DFT results

Within PBEsol, Sc3Ga2N5 (space group #12) ((001)-plane biaxial strain: -2.25%, cell clamped out of plane) is found to have an average nearest-neighbor distance ⟨dNN⟩ of 2.077 Å, a shortest Ga–neighbor distance in the first coordination shell of 2.029 Å and a largest Ga–ligand distance in the first coordination shell of 2.212 Å.
willemite-II silicon nitride ((001)-plane biaxial strain: +3%, cell clamped out of plane) was studied in PBE, where its average nearest-neighbor distance ⟨dNN⟩ equals 1.788 Å, its shortest N–neighbor distance in the first coordination shell equals 1.787 Å and its largest N–ligand distance in the first coordination shell equals 1.795 Å.
Within PBEsol, vanadium monohydride (space group #225) (using the NiH cell parameters) is found to have an average nearest-neighbor distance ⟨dNN⟩ of 1.834 Å and a ⟨d⟩ from the V site to its 6 NNs of 1.834 Å.
Zn3InScO6 (space group R3m) (on the lattice of Zn3InGaO6) was studied in PBE, where its average nearest-neighbor distance ⟨dNN⟩ equals 1.987 Å and its ⟨d⟩ from the Sc site to its 5 NNs equals 2.005 Å.
tetragonal perovskite SRO (space group #140) (+3% [001] uniaxial strain, lateral dimensions fixed) was studied in PBE, where its average nearest-neighbor distance ⟨dNN⟩ equals 2.137 Å, its shortest O–neighbor distance in the first coordination shell equals 2.004 Å and its largest O–ligand distance in the first coordination shell equals 2.068 Å.
CdGa2SnO6 (space group #187) (using the CdIn2SnO6 cell parameters) was studied in r2SCAN, where its average nearest-neighbor distance ⟨dNN⟩ equals 2.070 Å and its ⟨d⟩ from the Ga site to its 6 NNs equals 2.253 Å.
A nanosheet of cupric oxide was studied in PBEsol, where its average nearest-neighbor distance ⟨dNN⟩ equals 1.924 Å, its thickness d from the bottommost to the topmost atom equals 0.514 Å, its cell parameter a equals 3.813 Å and its ⟨d⟩ from the Cu site to its 4 NNs equals 1.924 Å.
CaCu3Ti4O12 (space group Im-3) (+1.5% biaxial strain in the (111) plane, other dimensions held) was studied in PBEsol, where its average nearest-neighbor distance ⟨dNN⟩ equals 2.001 Å, its shortest Ca–neighbor distance in the first coordination shell equals 2.601 Å and its largest Ca–ligand distance in the first coordination shell equals 2.622 Å.
Within r2SCAN, HfZrNbN3 (space group #156) ((0001)-plane biaxial strain: +2.4%, cell clamped out of plane) is found to have an average nearest-neighbor distance ⟨dNN⟩ of 2.260 Å, a shortest Hf–neighbor distance in the first coordination shell of 2.236 Å and a largest Hf–ligand distance in the first coordination shell of 2.291 Å.
Within PBE, a nanosheet of Bi2ScIn3Sb2Te12 (in-plane εxx = εyy = -1.5%) is found to have an average nearest-neighbor distance ⟨dNN⟩ of 2.951 Å, a thickness d from the bottommost to the topmost atom of 7.442 Å, a shortest In–neighbor distance in the first coordination shell of 2.900 Å and a largest In–ligand distance in the first coordination shell of 3.237 Å.
Within PBEsol, tetragonal barium titanate (space group #99) ((100)-plane biaxial strain: +2.4%, cell clamped out of plane) is found to have an average nearest-neighbor distance ⟨dNN⟩ of 2.086 Å, a shortest Ba–neighbor distance in the first coordination shell of 2.790 Å and a largest Ba–ligand distance in the first coordination shell of 2.990 Å.
Within PBEsol, YVAs2 (space group #123) ((001)-plane biaxial strain: +3%, cell clamped out of plane) is found to have an average nearest-neighbor distance ⟨dNN⟩ of 2.716 Å, a shortest Y–neighbor distance in the first coordination shell of 2.716 Å and a largest Y–ligand distance in the first coordination shell of 2.813 Å.
MoWO5 (space group #107) (using the TiWO5 cell parameters) was studied in LDA, where its average nearest-neighbor distance ⟨dNN⟩ equals 1.850 Å and its ⟨d⟩ from the Mo site to its 5 NNs equals 1.858 Å.
Within PBEsol, a sheet of GeSb2SeTe3 (+1% uniaxial strain along a shortest lattice vector, other dimensions held) is found to have an average nearest-neighbor distance ⟨dNN⟩ of 2.913 Å, a thickness d from the bottommost to the topmost atom of 10.58 Å, a shortest Te–neighbor distance in the first coordination shell of 2.781 Å and a largest Te–ligand distance in the first coordination shell of 3.179 Å.
Within PBE, Sc3GaN4 (space group Pmmm) (on the lattice of Sc3InN4) is found to have an average nearest-neighbor distance ⟨dNN⟩ of 2.269 Å and a ⟨d⟩ from the Ga site to its 6 NNs of 2.271 Å.
Within PBEsol, W3MoO12 (space group P4/mmm) (-3% uniaxial strain along [100], other dimensions held) is found to have an average nearest-neighbor distance ⟨dNN⟩ of 1.871 Å, a shortest Mo–neighbor distance in the first coordination shell of 1.835 Å and a largest Mo–ligand distance in the first coordination shell of 1.902 Å.